Calculated properties

We ran PBEsol on a (010) slab of CdHg₂Te₃ (Imm2, orthorhombic) (13.8-Å-thick slab) and found that its ionization potential is 5.03 eV.